Computed values

InGaZnO4 in P2/m, vacancy of Zn, with its cations ordered, net spin 1 μB at charge +1 and 0 μB at charge 0 by HSE (remark: one charge is never the lowest (negative U); such values missed their lab check) → relaxation energy (charge +1, from the geometry of charge 0) 1.26 eV, Huang Rhys factor (charge +1, from the geometry of charge 0) 36, effective phonon energy (charge +1, along the +1/0 configuration coordinate) 31 meV, relaxation energy (charge 0, from the geometry of charge +1) 1.57 eV, Huang Rhys factor (charge 0, from the geometry of charge +1) 42, effective phonon energy (charge 0, along the +1/0 configuration coordinate) 34 meV
(101)-oriented alpha-cristobalite SiO2 with 4.9 Q3 Si-OH surface sites per nm², gain peak (mostly the symmetric C-H stretch of CH3 bonded to C) in the infrared difference spectrum (after less before, reacting groups only, field normal to the surface, 20 cm-1 line width) of the step O-H* + Hf(MeCp)2Me(OMe) → O-Hf(MeCp)2(OMe)* + CH4, 1.6 nm² cell by r2SCAN+rVV10 (remark: not checked against measurements; the product may have lower forms) → infrared intensity gained (per cell, as that of one line of the same height) 3.0 km/mol
amorphous phase of In-Ga-Zn-O with 2:1:3 cation stoichiometry, Ga atom (bonded to 5 O at 1.87 to 2.19 Å), defect-free, quenched sample 2 by HSE06 on r2SCAN geometries (remark: such values missed their lab check; a learned potential made the glass; the sign means little, as η is near 1) → quadrupole coupling C_Q of ⁷¹Ga -17.4 MHz
TaCl3* on Al-terminated Al3Ta(110) by r2SCAN+rVV10//rev-vdW-DF2 (remark: the same calculation in rev-vdW-DF2 missed its lab check) → adsorption energy (negative if bound) -3.90 eV, formation energy (against Ta(s), HCl(g) and H2(g)) -4.03 eV
CH3C(O)OOH + GeH(OH)(GeH3)2 reaction yielding CH3COOH + Ge(OH)2(GeH3)2 in water, undissociated molecules at 1 mol/L in pure water, no explicit solvent by ωB97M-V/C-PCM//B3LYP-D4 (remark: checked against only a few measurements) → Gibbs energy of reaction at 25 °C -369.7 kJ/mol
cubic scandia in Ia-3, Sn_Sc, on the 8a site with 6 O neighbours at a mean 2.12 Å by HSE → distance from the Sn atom to its nearest neighbour, O (charge +1) 2.07 Å, displacement of the Sn atom from the lattice site (charge +1) 0.00 Å, distance from the Sn atom to its nearest neighbour, O (charge -1) 2.31 Å, displacement of the Sn atom from the lattice site (charge -1) 0.25 Å
gaseous TaCl3(OH), name: trichloro(hydroxo)tantalum by binary-encounter-Bethe (BEB) theory on Hartree-Fock orbitals with an ωB97M-V threshold (remark: not checked against measurements; Hartree-Fock's electronic state may differ from DFT's) → peak total electron-impact ionization cross section 14.7 Å², electron energy at the peak of the ionization cross section 75 eV
H-terminated Ge(111) with one H per top-layer Ge atom, reaction Ge-H* + HfCl4 → Ge-HfCl3* + HCl (ligand exchange on a hydrogen-ended surface), 1.25 nm² cell by rev-vdW-DF2//r2SCAN+rVV10 (remark: not checked against measurements) → activation barrier (from the adsorbed state) 1.68 eV, transition-state energy (relative to the separated reactants) 1.31 eV, reverse barrier (from the adsorbed products) 0.36 eV, overall barrier (largest rise from any state to a later one, desorption included) 1.68 eV
bare Rh(111) slab, C atom (in C5H5Mg; bonded to H, 2 C and Mg; one of 5 alike) of reacted MgCp2 (split into C5H5Mg (on Rh) and C5H5 (on Rh)), coverage 1.01 per nm² by RPBE ΔSCF on r2SCAN+rVV10 geometries (remark: its lab check passed, but had no case like this; other products may be lower; a charge-transfer final state, so the main line may lie higher) → core-level C 1s binding energy (from the Fermi level, calibrated to one measured line) 284.16 eV
Nb(CH3)I4···Al(CH3)2I product complex formed by gas-phase ligand exchange between NbI5 and Al(CH3)3, singlet by ωB97X-D3(BJ) → entropy at 298 K and 1 bar relative to the separated reactants -183.9 J/(mol K), I-Al distance (additional bond between the two reactants) 2.64 Å, I-Al Mayer bond order (additional bond between the two reactants) 0.59, total Hirshfeld charge on the first reactant's atoms 0.15 e
amorphous In-Ga-O with In:Ga = 1:2, O atom (bonded to 1 In and 3 Ga; 3.70 Å from the defect) at an O vacancy holding one H (charge +1; as H on metal; the missing O was bonded to 1 In and 2 Ga; nearest metals Ga at 1.9 Å, Ga at 2.0 Å, In at 2.3 Å, In at 3.3 Å and Ga at 3.5 Å) by r²SCAN (remark: not checked against measurements; a learned potential made the glass; without the cell's charged background, about 0.2 eV higher per unit of positive charge; with the core hole its sign may differ) → initial-state O 1s binding-energy shift (relative to its element's mean in the defect-free film) -0.10 eV, initial-state O 1s binding-energy shift (relative to the same atom without the defect) 0.04 eV
gaseous AlH2(NMe2), name: (dimethylamido)dihydridoaluminium by r2SCAN-D4//ωB97X-D3(BJ) (remark: not checked against measurements; the ion is at best metastable) → adiabatic electron affinity 0.15 eV, anion vertical detachment energy 0.72 eV
AlN(0001), with NH2 on three in four of the top Al atoms and NH3 on the rest, tetrakis(ethylmethylamido)hafnium adsorbed, 1.00 nm² cell, gas at 10 Pa by transition-state theory on rev-vdW-DF2//r2SCAN+rVV10 (remark: not checked against measurements; crowded by its periodic images; the polar slab has an unscreened field) → log10 of the equilibrium fractional coverage by the intact molecule, ignoring reactions (250 °C) -8.3
reaction Al(N(CH3)3)* → Al* + N(CH3)3* on Al/Rh-terminated RhAl(110) by rev-vdW-DF2 → Al-N distance in the transition state (breaking bond) 3.48 Å, magnitude of the transition state's imaginary frequency (rigid slab) 58 cm-1, net Bader charge on the adsorbate in the transition state 0.99 e, zero-point correction to the forward barrier -0.08 eV
sapphire (aluminum oxide), N_O–C_O pair, charge +2, spin 1/2, about C1 symmetry, nucleus: C with 1 N at 1.41 Å, 1 O at 1.49 Å and 3 Al at 2.14 to 2.26 Å, part of the defect and with the most spin by r2SCAN on HSE06 geometries → net spin on the atom (in its Voronoi cell) 0.546 electrons
one Ni atom on suspended single-layer 1H-MoSe2 with one O substituting for Se on the upper side by RPBE on r2SCAN+rVV10 geometries (remark: the same calculation in r2SCAN+rVV10 missed its lab check; the path crosses beside the opening) → energy relative to the free atom (at the transition state for passing through) -0.96 eV, energy relative to an adatom on the pristine sheet (at the transition state for passing through) 1.30 eV